DFT results

With DFT-r2SCAN, we obtain for orthorhombic Mg3(AsO4)2 (Cmce) an average QTAIM atomic volume of Mg of 4.6 Å³, an average QTAIM atomic volume of As of 7.3 Å³ and an average QTAIM atomic volume of O of 13.9 Å³. Calculations on Pb2BrF3 (C2/m) with DFT-r2SCAN yield an avg. Bader charge (Pb) of 1.53 e, an avg. Bader charge (Br) of -0.71 e and an avg. Bader charge (F) of -0.78 e.